Computed values

Crystal; Symmetry; Functional; Result
NpCa2Na2O6; C2/m; r2SCAN meta-GGA; "electron density of states mass 11 m_e; effective density of conduction states at 300 K 8.6e+20 per cm³; distance to the next conduction band of its spin 0.02 eV; distance to the conduction bottom of the other spin 0.08 eV; hole density of states mass 32 m_e; effective density of valence states at 300 K 4.6e+21 per cm³"
Ca2Nb2O7; C2/m; r2SCAN meta-GGA; "electron density of states mass 8.9 m_e; effective density of conduction states at 300 K 6.6e+20 per cm³; distance to the next conduction band 0.08 eV; hole mass 3.2 m_e; hole density of states mass 5.1 m_e; effective density of valence states at 300 K 2.9e+20 per cm³"
BeCaPF; P4/nmm; r2SCAN meta-GGA; "electron density of states mass 0.75 m_e; effective density of conduction states at 300 K 1.6e+19 per cm³; distance to the next conduction band 0.39 eV; hole mass 0.51 m_e; hole density of states mass 3.6 m_e; effective density of valence states at 300 K 1.7e+20 per cm³"
ZrNp3Na3S8; R-3m; r2SCAN meta-GGA; "electron density of states mass 0.32 m_e; effective density of conduction states at 300 K 4.5e+18 per cm³; distance to the next conduction band of its spin 0.18 eV; distance to the conduction bottom of the other spin 0.38 eV; hole mass 1.1 m_e; hole density of states mass 2.6 m_e"
TiV2MoO6; R3; r2SCAN+U; "electron density of states mass 26 m_e; effective density of conduction states at 300 K 3.4e+21 per cm³; distance to the next conduction band of its spin 0.52 eV; hole mass 15 m_e; hole density of states mass 16 m_e; effective density of valence states at 300 K 1.6e+21 per cm³"
NpLa3Rb3S8; R-3m; r2SCAN+rVV10; "electron density of states mass 7.6 m_e; effective density of conduction states at 300 K 5.2e+20 per cm³; distance to the next conduction band of its spin 0.00 eV; hole mass 12 m_e; hole density of states mass 6.5 m_e; effective density of valence states at 300 K 4.2e+20 per cm³"
ZnYKBr6; P-31c; r2SCAN+rVV10; "electron density of states mass 1.8 m_e; effective density of conduction states at 300 K 6.3e+19 per cm³; distance to the next conduction band 0.00 eV; hole mass 5.2 m_e; hole density of states mass 8.8 m_e; effective density of valence states at 300 K 6.6e+20 per cm³"
MoSn2CsF8; P-1; r2SCAN+U; "electron density of states mass 0.72 m_e; effective density of conduction states at 300 K 1.5e+19 per cm³; distance to the next conduction band of its spin 1.42 eV; distance to the conduction bottom of the other spin 0.05 eV; hole mass 3.0 m_e; hole density of states mass 2.4 m_e"
UCaF6; Fm-3m; r2SCAN+U; "electron density of states mass 24 m_e; effective density of conduction states at 300 K 3e+21 per cm³; distance to the next conduction band of its spin 0.00 eV; distance to the conduction bottom of the other spin 0.63 eV; hole density of states mass 21 m_e; effective density of valence states at 300 K 2.4e+21 per cm³"
RbKTl2O2; Cm; r2SCAN meta-GGA; "electron density of states mass 0.69 m_e; effective density of conduction states at 300 K 1.4e+19 per cm³; distance to the next conduction band 1.28 eV; hole mass 1.8 m_e; hole density of states mass 3.3 m_e; effective density of valence states at 300 K 1.5e+20 per cm³"
GdKFr2Cl6; Fm-3m; r2SCAN+rVV10; "electron density of states mass 24 m_e; effective density of conduction states at 300 K 2.9e+21 per cm³; distance to the next conduction band of its spin 0.06 eV; distance to the conduction bottom of the other spin 0.97 eV; hole mass 3.3 m_e; hole density of states mass 11 m_e"
Cs2La10Co2I17; C2/m; r2SCAN+rVV10; "electron density of states mass 1.6 m_e; effective density of conduction states at 300 K 5.2e+19 per cm³; distance to the next conduction band of its spin 0.09 eV; hole mass 5.1 m_e; hole density of states mass 4.0 m_e; effective density of valence states at 300 K 2e+20 per cm³"
C12H16S2; Pc; r2SCAN+rVV10; "electron density of states mass 7.2 m_e; effective density of conduction states at 300 K 4.9e+20 per cm³; distance to the next conduction band 0.00 eV; hole mass 7.3 m_e; hole density of states mass 5.7 m_e; effective density of valence states at 300 K 3.4e+20 per cm³"
CuAsF6; P-31c; r2SCAN meta-GGA; "electron density of states mass 0.57 m_e; effective density of conduction states at 300 K 1.1e+19 per cm³; distance to the next conduction band 1.21 eV; hole mass 14 m_e; hole density of states mass 26 m_e; effective density of valence states at 300 K 3.2e+21 per cm³"
Y4O(NO3)(OH)9 (yttrium oxide hydroxide nitrate); P2_1; r2SCAN meta-GGA; "electron density of states mass 22 m_e; effective density of conduction states at 300 K 2.6e+21 per cm³; distance to the next conduction band 0.00 eV; hole mass 11 m_e; hole density of states mass 8.1 m_e; effective density of valence states at 300 K 5.7e+20 per cm³"
V2Bi4O11; P2_1/c; r2SCAN meta-GGA; "electron density of states mass 1.3 m_e; effective density of conduction states at 300 K 3.5e+19 per cm³; distance to the next conduction band 0.14 eV; hole mass 6.8 m_e; hole density of states mass 12 m_e; effective density of valence states at 300 K 1e+21 per cm³"